{"compound": "VRhSn", "space_group": "F-43m", "method": "LDA", "computed energy gap [eV]": 0.36}
{"compound": "GeTeSe", "space_group": "No. 156", "method": "optB88-vdW", "computed energy gap [eV]": 0.00}
{"compound": "W2Al", "space_group": "No. 139", "method": "HSEsol+SOC", "computed energy gap [eV]": 0.00}
{"compound": "RbMgAgTe2", "space_group": "No. 119", "system": "[001] axis strained uniaxially by -1%", "method": "HSE06", "computed energy gap [eV]": 2.35}
{"compound": "AgLiIn2Se4", "space_group": "No. 82", "method": "HSE06", "computed energy gap [eV]": 1.80}
{"compound": "antimony selenide bromide", "space_group": "No. 186", "system": "at the lattice parameters of SbSeCl", "method": "HSE06+D3(BJ)", "computed energy gap [eV]": 1.09, "expt.": "unstrained SbSeBr (SbSI type, Pnma): band gap 1.84 eV"}
{"compound": "CuTlSe2", "space_group": "P-4m2", "method": "rMS-RPBEl", "computed energy gap [eV]": 0.00}
{"compound": "lithium niobate-type magnesium metatitanate", "system": "[0001] axis strained uniaxially by -1%", "method": "HSE06", "computed energy gap [eV]": 5.05, "expt.": "unstrained MgTiO3 (geikielite, R-3): band gap 3.7 eV"}